First-principles data

GW (G0W0@HSE06) run on BrCsF2 in Pnnm, +1.5% biaxial strain in the (010) plane finished: calculated VBM–CBM gap = 8.12 eV
r2SCAN+D3(BJ) run on BiO4Rb2Sb in C2 finished: CBM effective mass = 0.78 m₀
GGA-PBEsol run on NbTa3W4 in Pmm2 finished: room-temperature resistivity = 67.6 μΩ-cm
GGA-PBEsol run on W4Cr in I4/m finished: incompressibility = 311 GPa
DD-RSH-CAM run on Ag2CaCl4 in C2/m finished: calculated VBM–CBM gap = 5.75 eV
r²SCAN run on NiO6Sn2Zn in R3 finished: CBM effective mass = 0.25 m₀
r²SCAN run on AgCuIn2S4 in I-4, at 4 GPa finished: volume = 21.7 Å^3/atom
LDA run on Al2InP3 in Imm2, on the lattice of InAl2As3 finished: directional harmonic mean hole mass ⟨1/mh*⟩⁻¹ = 0.256 m₀
HSE run on CdNa2SnTe4 in I-4 finished: calculated VBM–CBM gap = 1.96 eV
HSE run on I6InNa2Sb in R3 finished: crystal density = 4.126 g/cm3, mean nearest-neighbor separation = 3.111 Å, a-axis length = 8.085 Å, lattice constant c = 22.26 Å, mean Sb-site bond distance (CN = 6) = 3.039 Å
rev-vdW-DF2 run on F6FrIr in R-3 finished: net magnetic moment μ = 0.25 μ_B/atom
r²SCAN run on AlAuCaMg in Cmc2_1 finished: EPC constant λ = 0.305, electron MFP at 300 K = 10.48 nm
vdW-DF-cx run on Li5PS in P4/mmm, +1.6% uniaxial strain along [001] finished: calculated lowest direct band-gap energy E_dir = 2.108 eV
GGA-PBEsol run on LiSe2Ta in P-6m2 (remark: without LO-TO splitting) finished: highest phonon wavenumber at q = 0 (without LO–TO splitting) = 265 cm⁻¹
r²SCAN run on Zn2SeTe in P-4m2 finished: a-axis length = 4.173 Å, lattice constant c = 5.874 Å, crystal density = 5.477 g/cm3, mean nearest-neighbor separation = 2.522 Å, smallest first-neighbour distance of tellurium = 2.614 Å, largest Te–ligand distance in the first coordination shell = 2.614 Å
WC run on HfLa2O6Sr in R-3 finished: volume = 15.7 Å^3/atom